Simulation summary

| Formula | Case | Theory | Remark | Result |
|---|---|---|---|---|
| clean (010) face of orthorhombic NiSi (Pnma, shortest axis b) | Pt atom (bonded to 4 C, and to Si of the surface) of intact adsorbed Pt(MeCp)Me3, surface concentration Γ = 0.89 nm⁻² | PBEsol ΔSCF on r2SCAN+rVV10 geometries | its lab check passed, but had no case like this; the thin slab distorts; the surface is metastable, as it has a lower form; partly dissociated, with a bond stretched by over 18%; its calibration, in a metal, may not carry over; at best metastable, as a reacted form is lower; less sure for a transition metal in a compound | binding energy Eb of the platinum 4f7/2 level with respect to the Fermi energy after calibration to one experimental line 72.71 eV |
| clean W(110) | Pt atom (in C8H13Pt; bonded to 4 C, and to 4 W of the surface) of reacted Pt(MeCp)Me3 (split into C8H13Pt (on W) and CH3 (on W)), surface concentration Γ = 0.88 nm⁻² | PBEsol ΔSCF on r2SCAN+rVV10 geometries | its lab check passed, but had no case like this; its calibration, in a metal, may not carry over; other products may be lower; less sure for a transition metal in a compound | binding energy Eb of the platinum 4f7/2 level with respect to the Fermi energy after calibration to one experimental line 72.37 eV |
| Ru(0001), with a quarter layer of O in hcp hollows (2×2) | Pt atom (in C8H13Pt; bonded to 7 C, and to 2 Ru of the surface) of the adsorbed product of the step Pt(MeCp)Me3 → Pt(MeCp)Me2* + Me*, coverage 0.99 per nm² | PBEsol ΔSCF on r2SCAN+rVV10 geometries | its lab check passed, but had no case like this; its calibration, in a metal, may not carry over; the product may have lower forms; less sure for a transition metal in a compound | binding energy Eb of the platinum 4f7/2 level with respect to the Fermi energy after calibration to one experimental line 72.49 eV |
| clean Pt(111) | surface Pt atom (bonded to 12 Pt; 2.3 Å below the surface's top heavy atom; one of 16 alike) | r2SCAN ΔSCF on r2SCAN+rVV10 geometries | - | binding energy Eb of the platinum 4f7/2 level with respect to the Fermi energy after calibration to one experimental line 71.01 eV; EB(Pt 4f7/2) − EB(substrate Pt 4f7/2) -0.05 eV; initial-state part of BE(Pt 4f7/2) − BE(substrate Pt 4f7/2) 0.01 eV; screening component of the substrate-referenced platinum 4f7/2 binding-energy shift -0.06 eV |